formula; space group; system; functional; remark; result
GeSbTe₃; -; S dopant on a Te site (S(Te)) (next to 1 Ge and 2 Sb) in a sheet, 16.7% S; HISS; -; electronic density of states near the Fermi level (within about 0.4 eV) 0.343 states/eV per atom
La₆NO₅; C2/m, No. 12; neutral O vacancy defect (v(O)) (site 2 of 3), 36-atom cell; HLE17; -; electronic density of states near the Fermi level (within about 0.4 eV) 1.005 states/eV per atom
MoRuAl; I4mm, No. 107; Hg dopant on an Al site (Hg(Al)), 1 in 9; DFT (PBEsol); -; electronic density of states near the Fermi level (within about 0.4 eV) 0.543 states/eV per atom
ScRh₃B; Pm3̄m, No. 221; neutral B vacancy defect (v(B)), 35-atom cell; rev-vdW-DF2; -; electronic density of states near the Fermi level (within about 0.4 eV) 0.653 states/eV per atom
inverse Heusler Fe₂CoGe; -; -; vdW-DF2; -; "electronic density of states near the Fermi level (within about 0.4 eV) 0.730 states/eV per atom; degree of spin polarisation around E_F -5.55 %; maximum local spin moment 2.629 μ_B"
Y₅Rh₂Pd; Fmmm, No. 69; -; DFT (PBEsol); doubtful: it relaxed to a cell whose proportions differ from the given one's by over 8%; electronic density of states near the Fermi level (within about 0.4 eV) 0.867 states/eV per atom
Rh3Ga4; R-3m; Ir substituting for Rh (14-fold site), 1 in 12; WC; -; electronic density of states near the Fermi level (within about 0.4 eV) 0.443 states/eV per atom
SrLaNiO₄; Cmcm, No. 63; Zr dopant on a La site (Zr(La)), 1 in 4; HSE06 hybrid DFT; doubtful: the cell isn't fully relaxed; "electronic density of states near the Fermi level (within about 0.4 eV) 0.000 states/eV per atom; total magnetic moment per cell 5 μ_B; maximum local spin moment 1.659 μ_B"